[MS2] Ir7Hg (Fm-3m, #225): calculated band gap = 0.00 eV
[HISS] Sr4Cu6AlGa (Fmm2, #42), on the lattice of Sr4Au6AlGa: calculated band gap = 0.00 eV
[DFT-HSE06] Cd3GeS3Te (Amm2, #38), -4.5% biaxial strain in the (001) plane, other dimensions held: calculated band gap = 1.56 eV
[DFT-HSE06] Cu2GaAlS4 (I-4, #82), +1.5% uniaxial strain along [110]: calculated band gap = 2.60 eV
[DFT-PBEsol] ZrNi2Zn3 (P6/mmm, #191): calculated band gap = 0.00 eV
[HSE06+D3] alpha-KrF2 (I4/mmm, #139): calculated band gap = 5.42 eV
[SCAN] ZrMg2Ga (I4/mmm, #139), on the lattice of ZrIn2Ga: calculated band gap = 0.00 eV
[DFT-r2SCAN] Co2Ni2In2BiSb (Pm, #6): calculated band gap = 0.00 eV